DFT results

yttrium-doped Hf0.5Zr0.5O2, monoclinic P21/c polymorph, 12.5% cation-site substitution, 3.12% of O sites vacant as compensation, clamped to the polar phase's (111) plane at +2% biaxial strain, in its own lowest orientation, one quasi-random Hf14Zr14Y4O62 cell by DFT-PBEsol (remark: not checked against measurements) → ε_r^S (static, mean) 20.1, out-of-plane static dielectric constant (constant strain, long axis ~55° and twofold axis ~55° from the film normal, normal inside the obtuse angle) 20.4, tr(ε_∞)/3 5.10, smallest principal static relative permittivity, strain-clamped 17.4, intermediate principal low-frequency dielectric constant at constant strain, ionic plus electronic 20.8, largest principal static relative permittivity ε^S 22.1
monoclinic P21/c ZrO2 co-doped with Y (6.25%) and Nb (6.25%) on the cation sublattice, clamped to the polar phase's (001) plane at 0% biaxial strain, in its own lowest orientation, one quasi-random Zr28Y2Nb2O64 cell by DFT (LDA) (remark: not checked against measurements) → ε_r^S (static, mean) 20.1, static ε_zz at fixed strain, z along the film normal, the long axis along z and the twofold axis normal to z 16.4, tr(ε_∞)/3 5.38, smallest principal static relative permittivity, strain-clamped 16.2, intermediate principal low-frequency dielectric constant at constant strain, ionic plus electronic 21.5, largest principal static relative permittivity ε^S 22.7
monoclinic (P21/c) ZrO2 with La on 12.5% of the cation sites and compensating vacancies on 3.12% of the O sites, clamped to the polar phase's (001) plane at +2% biaxial strain, in its own lowest orientation, one quasi-random Zr28La4O62 cell by DFT-PBEsol (remark: not checked against measurements) → ε_r^S (static, mean) 21.7, clamped static ε_⊥ with the long axis and the twofold axis in-plane 24.2, tr(ε_∞)/3 5.18, smallest principal static relative permittivity, strain-clamped 18.8, intermediate principal low-frequency dielectric constant at constant strain, ionic plus electronic 22.1, largest principal static relative permittivity ε^S 24.3
niobium- and nitrogen-doped tetragonal HfO2 (space group P42/nmc) with Nb on 3.12% of the cation sites and N on 1.56% of the anion sites, stress-free, one quasi-random Hf31NbO63N cell by hybrid DFT (HSE06) (remark: the same calculation in r2SCAN+rVV10 missed its lab check; the tetragonal cell is distorted, and is tetragonal only on average; functionals disagree widely) → ε_r^S (static, mean) 27.8, smallest principal static relative permittivity, strain-clamped 18.4, intermediate principal low-frequency dielectric constant at constant strain, ionic plus electronic 31.8, largest principal static relative permittivity ε^S 33.1